* Na2Ni2S4Ti(010) surface [C2/m], 7.0 Å thick layer: HSE06 valence band maximum below the vacuum level 5.0 eV
* Li2O3Ti(010) surface [C2/c], 8.6 Å thick layer: r2SCAN valence band maximum below the vacuum level 6.7 eV
* SrAu2SiSe4 [I222], (100) surface, 9.8 Å film: SCAN+rVV10 valence band maximum below the vacuum level 5.3 eV
* Ca2MgO3(11-20) surface [P-3m1], 9.7 Å thick layer: sX-LDA valence band maximum below the vacuum level 4.9 eV
* CdHgMg2Te4(11-20) surface [P3m1], 9.2 Å thick layer: HSE06 valence band maximum below the vacuum level 5.9 eV
* InGeTe3 [R-3], sheet, 2 layers: HSEsol valence band maximum below the vacuum level 5.7 eV
* Hg2SeTe3Zn2(11-20) surface [P3m1], 10.9 Å thick layer: PBEsol valence band maximum below the vacuum level 5.1 eV
* cubic BiRb3(110) surface, 15.8 Å thick layer: HSE06 valence band maximum below the vacuum level 2.7 eV
* K2PbSn2Se4 [C2/m], (010) surface, 4.2 Å film: HSE06 valence band maximum below the vacuum level 5.0 eV
* Ge2PtSe2Te2, 2D sheet: PBEsol valence band maximum below the vacuum level 5.4 eV
* O3OsTl(11-20) surface [R-3], 10.7 Å thick layer: HSE12s+SOC valence band maximum below the vacuum level 4.6 eV
* O3SrV(010) surface [P2_1/m], 5.9 Å thick layer: HSE06 valence band maximum below the vacuum level 4.7 eV
* Ag2GeSSe2(100) surface [Cmc2_1], 12.1 Å thick layer: HISS (remark: doubtful: this k-mesh is coarse for a metal) valence band maximum below the vacuum level 6.3 eV
* BiI2O2Y, Se replacing I (next to 1 Bi, 4 I, 4 O and 4 Y) in a sheet, on 1 of 8 sublattice sites: r2SCAN+D3(BJ) (remark: doubtful) valence band maximum below the vacuum level 6.5 eV
* As4Ba3Si2(001) surface [C2/c], 6.5 Å thick layer: HSE06 valence band maximum below the vacuum level 4.0 eV
* hexagonal perovskite RbCoCl3 [P63/mmc], (11-20) surface, 10.4 Å film: r2SCAN+rVV10 (remark: doubtful: the run may have ended in a false, metastable or unconverged electronic or spin state) valence band maximum below the vacuum level 5.7 eV
* BaNbO6Rh(11-20) surface [P312], 7.9 Å thick layer: HISS valence band maximum below the vacuum level 7.6 eV
* CdZnO2 [Pna21], (010) surface, 10.3 Å film: HLE16 valence band maximum below the vacuum level 7.2 eV
* Cl2Fr4O, film, in (100) orientation,, about 14 Å thick, orientation given in the ordered crystal's axes, with cesium in place of the outermost francium: PBEsol valence band maximum below the vacuum level 2.2 eV
* Cd4HgSe2Te3(010) surface [R3m], 6.7 Å thick layer: r2SCAN valence band maximum below the vacuum level 5.5 eV
* InN6Sc2Y3(010) surface [Cmmm], 7.1 Å thick layer: r2SCAN+D3(BJ)-ATM valence band maximum below the vacuum level 3.4 eV
* In2GaP2Sb [I-4m2], (100) surface, 10.5 Å film: PBEsol valence band maximum below the vacuum level 4.6 eV
* AsCoO6Sr(11-20) surface [P312], 7.3 Å thick layer: GAM valence band maximum below the vacuum level 6.5 eV
* KLiO [Cmce], (001) surface, 6.4 Å film: r2SCAN valence band maximum below the vacuum level 3.9 eV